Simulation summary

With HSE, we obtain for a Si vacancy near the interface of nitrided SiO2 on the polar faces of 4H-SiC (3.2 Å into the 4H-SiC from interface 1, the Si face, (0001), of 4H-SiC against nitrided SiO2, at a site bonded to 4 C) (remark: one site in one model; a metastable level; the defect moves or rebonds away from this site; a broken-symmetry spin state; this method missed its lab check; includes rebonding) a vertical (0 → -1) level relative to the valence band maximum of 4H-SiC of 3.09 eV, a reorganization energy in the final charge state, q = 0 → -1 of 0.88 eV, a vertical (-1 → 0) level relative to the valence band maximum of 4H-SiC of 1.06 eV, a reorganization energy in the final charge state, q = -1 → 0 of 1.15 eV and a ΔQ = (Σ mi ΔR_i²)^½ between charge states 0 and -1 of 10.5 amu^½ Å.